Computed values

tetragonal SrTiO3 (space group I4/mcm), Zn on Ti's site, charge -1, spin 1/2, about C1 symmetry, nucleus: Ti with 6 O at 1.86 to 2.04 Å, 1.96 Å from the atom with the most spin
functional: hybrid DFT (HSE06)
remark: this charge is never the stable one; some of the distortion may be the host's own
⁴⁷Ti principal hyperfine coupling constant (smallest in magnitude): 4.07 MHz
⁴⁷Ti hyperfine matrix eigenvalue with the second-largest absolute value: 4.31 MHz
⁴⁷Ti hyperfine matrix eigenvalue with the largest absolute value: 4.83 MHz
core-polarization contribution to the ⁴⁷Ti isotropic hyperfine coupling: -1.83 MHz